Task: estimate the DFT (LDA) result for orthorhombic strontium lead oxide (SrPbO2) (Pmc2_1, no. 26) (remark: doubtful: it includes the strain energy of another functional's geometry).
Answer: energy of mixing from PbO and SrO in the Pbcm structure 10.97 meV/atom